According to r2SCAN+rVV10, the band of the Si-Si stretch of SiH bonded to two Cl and Si (mixed with the motion of the slab's own bonds; symmetric Si-Cl stretch of Cl bonded to Si; one mode per cell) at the reacting site after the step SiH2Cl2(g) → SiHCl2* + H* (at the two atoms of one dimer (bare Si and bare Si)) on clean, 2×1-reconstructed (001) face of silicon (2.4 nm² surface cell) (remark: the product may have lower forms) has a mean length of the bonds involved in the stretch of 2.319 Å, an axial component of the bond's Cartesian interatomic force constant of 9.9 eV/Å² and a relative contribution of the named vibration to the band of 29 %.

At the GGA-PBEsol level, the band of the Si-O stretch of O bonded to Hf and Si (mixed with the Hf-O stretch of O bonded to Hf and Si; one mode per cell) at the reacting site after the step O-H* + HfBr4 → O-HfBr3* + HBr on α-cristobalite SiO2(101) with 4.9 single silanols per nm² (1.6 nm² cell) (remark: the product may have lower forms) shows a mean length of the bonds involved in the stretch of 1.630 Å.